trifluoroacetylacetone (enol) adsorbed on bare RuAl(110), molecular adsorbate, areal density 1.00 nm⁻² | r2SCAN+rVV10 (remark: this method missed its lab check) | adsorption energy E_ads (negative = exothermic) -2.12 eV
ethanol adsorbed on clean Rh(111), molecular adsorbate, areal density 1.01 nm⁻² | vdW-DF2 (remark: the same calculation in r2SCAN+rVV10 missed its lab check) | adsorption energy E_ads (negative = exothermic) -0.58 eV
SiH2Cl2 adsorbed on amorphous SiO2 with 2.1 OSiMe3 and 2.1 OH per nm², coverage 0.69 per nm², intact | RPBE-D3//r2SCAN+rVV10 (remark: not checked against measurements; distant slab atoms move, so it may depend on the cell's size; one small patch, and a learned potential made the glass; the surface is metastable, as it has a lower form) | adsorption energy E_ads (negative = exothermic) -0.44 eV
MoO2Cl2 on a Ge(100)-(2×1) slab whose dimer atoms each carry one Cl, molecular adsorbate, areal density 0.78 nm⁻² | ωB97M-V//r2SCAN+rVV10 (remark: not checked against measurements) | adsorption energy E_ads (negative = exothermic) -0.47 eV
MgCp2 adsorbed on Ru(0001), with a quarter layer of O in hcp hollows (2×2), molecular adsorbate, areal density 0.99 nm⁻² | vdW-DF2 (remark: not checked against measurements; partly dissociated, with a bond stretched by over 18%) | adsorption energy E_ads (negative = exothermic) -1.34 eV
SiPh(OMe)3 adsorbed on bare α-MoO3(010), coverage 0.77 per nm², intact | r2SCAN+rVV10 (remark: not checked against measurements) | adsorption energy E_ads (negative = exothermic) -0.58 eV
TaCl5 adsorbed on amorphous Al2O3 with 7.2 OH per nm², coverage 0.90 per nm², intact | r2SCAN+rVV10 (remark: not checked against measurements; one small patch, and a learned potential made the glass; the surface is metastable, as it has a lower form; a bond of the surface opens) | adsorption energy E_ads (negative = exothermic) -2.13 eV
SiCl4 adsorption on GaN(10-10) bearing Ga–NH2 and N–H terminations, one per top atom, molecular adsorbate, areal density 1.01 nm⁻² | RPBE-D3//r2SCAN+rVV10 (remark: not checked against measurements; at best metastable, as a reacted form is lower in r2SCAN+rVV10) | adsorption energy E_ads (negative = exothermic) -1.07 eV